Crystal & Space group & System & Functional & Remark & Ionisation energy [eV] & expt. \\
\hline
monoclinic double perovskite Sr$_{2}$InNbO$_{6}$ & - & (010) surface plane, 8.6 Å film & HISS & - & 7.29 & - \\
ThCr2Si2-type BaRu$_{2}$As$_{2}$ & - & (101) surface plane, 3.9 Å film & DFT-r2SCAN & - & 4.27 & - \\
LiMgCl$_{2}$Br & P2$_{1}$/m, No. 11 & (010) surface plane, 5.6 Å film & WC & - & 6.95 & - \\
rutile stannic oxide & - & (101) surface plane, 13.3 Å film & PBEsol+D3(BJ) & - & 7.02 & SnO2 (P42/mnm): ionisation energy = 7.9 eV \\
AlSCl & P3m1 & sheet, 1 layer & DFT (LDA) & doubtful & 7.85 & - \\
HfSn$_{2}$S$_{3}$Se$_{3}$ & R3, No. 146 & isolated sheet, 2 layers & HSEsol & doubtful & 6.50 & - \\
Cu$_{2}$SiO$_{3}$ & Cmc2$_{1}$, No. 36 & (110) surface plane, 4.7 Å film & sX-LDA & - & 7.63 & - \\
Y$_{2}$CN$_{2}$O$_{2}$ & P$\bar{3}$m1, No. 164 & (11$\bar{2}$0) surface plane, 9.2 Å film & DFT-HSE06 & - & 5.26 & - \\
SrCoGe2O6 & C2/c & (001) surface, 5.3 Å film & DFT-PBEsol & - & 4.82 & - \\
MgGeO3 & P21/m & sheet, 2 layers & mTASK & - & 8.22 & - \\
MgBiO$_{3}$ & R$\bar{3}$, No. 148 & (11$\bar{2}$0) surface plane, 5.6 Å film & r2SCAN+D3(BJ)-ATM & - & 6.63 & - \\
GaAl$_{4}$P$_{4}$As & Imm2, No. 44 & (100) surface plane, 5.8 Å film & TASK & - & 5.70 & - \\